Compound & Space group & Case & Method & Defect formation energy [eV] \\
\hline
monoclinic Sn$_3$Ge$_4$Si$_5$ & Pm & neutral missing Si atom (VSi) (site 4 of 5), 24-atom supercell, elemental reference states & PBEsol & 1.57 \\